| Compound | Space group | System | Theory | Remark | Result |
|---|---|---|---|---|---|
| h-BN | P63/mmc | Al on B's site next to O on N's site, at the measured lattice, charge 0, spin 1/2, about Cs symmetry, nucleus: N with 3 B at 1.45 to 1.51 Å and 1 Al at 2.26 Å, 1.51 Å from the atom with the most spin | r2SCAN on HSE06 geometries | - | quadrupolar coupling constant CQ for nitrogen-14 0.82 MHz; net unpaired spin inside the atomic Voronoi polyhedron 0.087 electrons |
| aluminum nitride | - | Sr replacing Al, charge +1, spin 1, about Cs symmetry, nucleus: N with 4 Al at 1.85 to 1.90 Å, 2.78 Å from the atom with the most spin, mean of 2 alike | r2SCAN on HSE06 geometries | the sign means little, as η is near 1 | quadrupolar coupling constant CQ for nitrogen-14 0.10 MHz |